First-principles data

| compound | space group | system | method | result |
|---|---|---|---|---|
| Ti2SiGe | C2/m | - | PBE | density of states within about 0.2 eV of the Fermi level 0.561 states/eV per atom; mean Fermi velocity 3.220 10⁵ m/s |
| ordered W0.5Mo0.5N (100) | Imm2, no. 44 | 4.3 Å film | PBEsol | work function 4.0 eV |
| molybdenum antimonide | Im-3m, no. 229 | Sb-site As (4-fold site), 7.14% As | PBE | lattice constant a 9.613 Å; mean distance from the doped site to its 4 nearest neighbours 2.756 Å; change in volume per atom -1.424 % |
| C54 titanium disilicide | Fddd, no. 70 | neutral Si-on-Ti antisite defect, under -3% of biaxial strain in the (010) plane, 36-atom cell, Si-rich | PBE | defect formation energy 2.6 eV |